We ran r2SCAN-D4/SMD//B3LYP-D4 with no outer waters on the aqueous conversion of [TiO(OH)4]²⁻ (distorted square pyramidal, singlet) to [TiO2(OH)2]²⁻ (tetrahedral, singlet) (atom balance closed with H2O(liq)) (remark: not checked against measurements) and found that its ΔG⦵ at 25 °C is 19.2 kJ mol⁻¹.